formula; system; method; remark; q_IAO(C) in the ground state [e]
SiO2 (nitrided) on SiC (4H polytype, (11-20) plane); "C atom (bonded to 4 Si at 1.91 to 1.96 Å; 0.6 Å into the 4H-SiC from the interface) in a stack"; HSE06 hybrid DFT; one small model of the interface; -1.08